Computed values

At the r2SCAN level, In3Hf4 (P6/mmm, #191) shows a Bader volume averaged over Hf sites of 20.2 Å3 and a Bader volume averaged over In sites of 23.3 Å3.